DFT results

Q: What does DFT-r2SCAN give for V4HO3 (Pm-3m)?
A: The magnetization M is 0.0 μB/atom.